With DFT-HSE06, we obtain for MnLiGeF7 (space group Pnn2, no. 34) a computed least direct gap of 4.98 eV. Calculations on SnCsSb (space group P6_3mc, no. 186) with DFT-HSE06 yield a computed least direct gap of 0.63 eV. With DFT-HSE06, we obtain for Tb2BaO4 (space group Pnma, no. 62) (remark: 4f levels left out) a computed least direct gap of 4.72 eV. Calculations on BiCaBr2 (space group R-3m, no. 166) with r2SCAN+rVV10 yield a computed least direct gap of 0.93 eV. Calculations on Al2EuSe4 (space group Cccm, no. 66) with r2SCAN+rVV10 yield a computed least direct gap of 1.12 eV. With DFT-HSE06, we obtain for BeLi2S2 (space group Ibam, no. 72) a computed least direct gap of 5.03 eV. With DFT-HSE06, we obtain for TlPdF3 (space group P63/mmc) a computed least direct gap of 3.78 eV. With DFT-HSE06, we obtain for Be4HgTe5 (space group I-4, no. 82) a computed least direct gap of 2.98 eV, a density of 5.95 g/cm³ and an energy above competing phases of 26 meV/atom.